{"compound": "nickel monosilicide", "space_group": "Pnma, No. 62", "system": "free-standing 0.67 nm thick (010) film, 4-atomic-layer slab, ordered H adsorption on the top side at 3.5 × 10¹⁴ atoms/cm², conduction along [100] at 300 K, site-projected within atomic spheres", "method": "DFT (r2SCAN)", "share of the ballistic conductance (on the adsorbed H) [%]": 0.2, "share of the ballistic conductance (layer 1 from the top, Ni/Si) [%]": 24.1, "share of the ballistic conductance (layer 2 from the top, Ni/Si) [%]": 21.9, "share of the ballistic conductance (layer 3 from the top, Ni/Si) [%]": 23.4, "share of the ballistic conductance (layer 4 from the top, Ni/Si) [%]": 30.3}
{"compound": "aluminum", "space_group": "Fm-3m, No. 225", "system": "free-standing 1.15 nm thick (111) film, 5-atomic-layer slab, ordered F adsorption on the top side at 7.3 × 10¹⁴ atoms/cm², conduction along [10-1] at 300 K, site-projected within atomic spheres", "method": "DFT (r2SCAN)", "share of the ballistic conductance (on the adsorbed F) [%]": 3.8, "share of the ballistic conductance (layer 1 from the top) [%]": 19.1, "share of the ballistic conductance (layer 2 from the top) [%]": 19.0, "share of the ballistic conductance (layer 3 from the top) [%]": 19.2, "share of the ballistic conductance (layer 4 from the top) [%]": 18.2, "share of the ballistic conductance (layer 5 from the top) [%]": 20.8}
{"compound": "MoSi2", "space_group": "I4/mmm", "system": "free-standing 1.02 nm diameter [001] nanowire, 48 atoms per repeat, as Mo16Si32, 300 K, current along the wire, by projection on atomic spheres", "method": "DFT (r2SCAN)", "remark": "the k-mesh may miscount a channel", "share of the ballistic conductance (on the undercoordinated atoms) [%]": 91.0}
{"compound": "cobalt aluminide", "space_group": "Pm-3m, No. 221", "system": "free-standing 1.26 nm diameter [111] nanowire, longitudinal transport at 300 K, one 54-atom Al27Co27 unit per period, from projections onto atom-centered spheres", "method": "DFT-PBEsol", "remark": "functionals differ widely on its moments; the k-mesh may miscount a channel", "share of the ballistic conductance (on the undercoordinated atoms) [%]": 72.0}
{"compound": "scandium trialuminide", "space_group": "Pm-3m, No. 221", "system": "free-standing 3.07 nm thick (111) film, thickness 13 ML, temperature 300 K, current direction [10-1], resolved by atomic-sphere weights", "method": "DFT (r2SCAN)", "share of the ballistic conductance (layer 1 from the top, Al/Sc) [%]": 8.8, "share of the ballistic conductance (layer 2 from the top, Al/Sc) [%]": 8.1, "share of the ballistic conductance (layer 3 from the top, Al/Sc) [%]": 6.3, "share of the ballistic conductance (layer 4 from the top, Al/Sc) [%]": 6.6, "share of the ballistic conductance (layer 5 from the top, Al/Sc) [%]": 8.0, "share of the ballistic conductance (layer 6 from the top, Al/Sc) [%]": 8.2}
{"compound": "nickel monoaluminide", "space_group": "Pm-3m, No. 221", "system": "free-standing 1.82 nm thick (110) film, 9-atomic-layer slab, ordered N adsorption on the top side at 8.6 × 10¹⁴ atoms/cm², conduction along [001] at 300 K, site-projected within atomic spheres", "method": "DFT (r2SCAN)", "remark": "the adsorbed layer is unstable against desorbing as molecules", "share of the ballistic conductance (on the adsorbed N) [%]": 4.0, "share of the ballistic conductance (layer 1 from the top, Al/Ni) [%]": 11.2, "share of the ballistic conductance (layer 2 from the top, Al/Ni) [%]": 9.4, "share of the ballistic conductance (layer 3 from the top, Al/Ni) [%]": 9.2, "share of the ballistic conductance (layer 4 from the top, Al/Ni) [%]": 10.0, "share of the ballistic conductance (layer 5 from the top, Al/Ni) [%]": 10.1}
{"compound": "nickel disilicide", "space_group": "Fm-3m, No. 225", "system": "free-standing 1.21 nm diameter [100] nanowire, longitudinal transport at 300 K, one 48-atom Ni16Si32 unit per period, from projections onto atom-centered spheres", "method": "DFT (r2SCAN)", "remark": "very sensitive to the Fermi level", "share of the ballistic conductance (on the undercoordinated atoms) [%]": 67.0}
{"compound": "ruthenium", "space_group": "P6_3/mmc, No. 194", "system": "free-standing 1.17 nm thick (10-10) film, [1-210] transport at 300 K projected on atom-centered spheres, ordered oxygen adlayer of 8.7 atoms per nm² on top of a slab of 10 atomic layers, each face cut at a plane of ruthenium 0.78 Å above the next plane", "method": "DFT (r2SCAN)", "remark": "magnetic here, unlike the bulk, perhaps spuriously; functionals differ widely on its moments", "share of the ballistic conductance (on the adsorbed O) [%]": 2.1, "share of the ballistic conductance (layer 1 from the top) [%]": 12.8, "share of the ballistic conductance (layer 2 from the top) [%]": 10.1, "share of the ballistic conductance (layer 3 from the top) [%]": 10.9, "share of the ballistic conductance (layer 4 from the top) [%]": 8.6, "share of the ballistic conductance (layer 5 from the top) [%]": 8.1}
{"compound": "rhodium aluminide", "space_group": "Pm-3m, No. 221", "system": "free-standing 0.84 nm thick (110) film, thickness 4 ML, temperature 300 K, current direction [001], resolved by atomic-sphere weights", "method": "DFT (r2SCAN)", "share of the ballistic conductance (layer 1 from the top, Al/Rh) [%]": 31.2, "share of the ballistic conductance (layer 2 from the top, Al/Rh) [%]": 18.8}
{"compound": "copper dialuminide", "space_group": "I4/mcm, No. 140", "system": "free-standing 0.8 nm diameter [110] nanowire, longitudinal transport at 300 K, one 30-atom Al20Cu10 unit per period, from projections onto atom-centered spheres", "method": "DFT (r2SCAN)", "share of the ballistic conductance (on the undercoordinated atoms) [%]": 86.0}
{"compound": "Rh", "space_group": "Fm-3m", "system": "free-standing 0.66 nm thick (111) film, 3 atomic layers, with 8 H atoms/nm² adsorbed in an ordered layer on the top face, 300 K, current along [10-1], by projection on atomic spheres", "method": "DFT (r2SCAN)", "remark": "magnetic here, unlike the bulk, perhaps spuriously; functionals differ widely on its moments", "share of the ballistic conductance (on the adsorbed H) [%]": 0.2, "share of the ballistic conductance (layer 1 from the top) [%]": 31.8, "share of the ballistic conductance (layer 2 from the top) [%]": 34.7, "share of the ballistic conductance (layer 3 from the top) [%]": 33.3}
{"compound": "cobalt disilicide", "space_group": "Fm-3m, No. 225", "system": "free-standing 2.45 nm thick (111) film, atomic layers: 24, termination: Si on Co (both surfaces), as-cut outer layer spacing: 0.77 Å, temperature: 300 K, current direction: [10-1], projection: atomic spheres", "method": "DFT (r2SCAN)", "share of the ballistic conductance (layer 7 from the top, Si) [%]": 1.2, "share of the ballistic conductance (layer 8 from the top, Co) [%]": 9.1, "share of the ballistic conductance (layer 9 from the top, Si) [%]": 1.1, "share of the ballistic conductance (layer 10 from the top, Si) [%]": 1.2, "share of the ballistic conductance (layer 11 from the top, Co) [%]": 8.5, "share of the ballistic conductance (layer 12 from the top, Si) [%]": 1.1}
{"compound": "tantalum arsenide", "space_group": "I4_1md, No. 109", "system": "free-standing 1.21 nm thick (100) film, thickness 7 ML, temperature 300 K, current direction [010], resolved by atomic-sphere weights", "method": "DFT (r2SCAN)", "remark": "magnetic here, unlike the bulk, perhaps spuriously; functionals differ widely on its moments", "share of the ballistic conductance (layer 1 from the top, Ta/As) [%]": 17.6, "share of the ballistic conductance (layer 2 from the top, Ta/As) [%]": 13.2, "share of the ballistic conductance (layer 3 from the top, Ta/As) [%]": 14.6, "share of the ballistic conductance (layer 4 from the top, Ta/As) [%]": 9.1}
{"compound": "tungsten disilicide", "space_group": "I4/mmm, No. 139", "system": "free-standing 0.95 nm diameter [110] nanowire, longitudinal transport at 300 K, one 24-atom W8Si16 unit per period, from projections onto atom-centered spheres", "method": "DFT (r2SCAN)", "remark": "partly reconstructed from the ideal cut", "share of the ballistic conductance (on the undercoordinated atoms) [%]": 88.0}
{"compound": "ruthenium monosilicide", "space_group": "Pm-3m, No. 221", "system": "free-standing 1.9 nm thick (100) film, 13 atomic layers, Si-terminated on both sides, T = 300 K, transport along [010], projected onto atomic spheres", "method": "DFT (r2SCAN)", "share of the ballistic conductance (layer 7 from the top, Si) [%]": 2.5}
{"compound": "niobium arsenide", "space_group": "I4_1md, No. 109", "system": "free-standing 0.96 nm diameter [110] nanowire, longitudinal transport at 300 K, one 20-atom Nb10As10 unit per period, from projections onto atom-centered spheres", "method": "DFT (r2SCAN)", "remark": "partly reconstructed from the ideal cut", "share of the ballistic conductance (on the undercoordinated atoms) [%]": 80.0}